Calculations on S on O's site in monoclinic ZrO2 (P21/c) (charge +3, spin 1/2, on the O site with 3 Zr at a mean 2.09 Å, about C1 symmetry, nucleus: Zr with 7 O at 2.02 to 2.38 Å, 3.46 Å from the atom with the most spin) with HSE06 hybrid DFT (remark: this charge is never the stable one; the isotropic part is numerically unsure by about 3 MHz; the isotropic part lacks core polarization) yield an isotropic ⁹¹Zr HFCC of -5.85 MHz.

Calculations on W substituting for Hf in HfZrO4 (Pc) (polar orthorhombic phase, Hf and Zr in alternate (001) planes, charge -2, spin 1, about C1 symmetry, nucleus: Zr with 7 O at 2.04 to 2.27 Å, 3.42 Å from the atom with the most spin) with HSE06 hybrid DFT (remark: hardly checked against measurements for such a metal; this charge is never the stable one; the isotropic part is numerically unsure by about 3 MHz; the isotropic part lacks core polarization) yield an isotropic ⁹¹Zr HFCC of -8.07 MHz.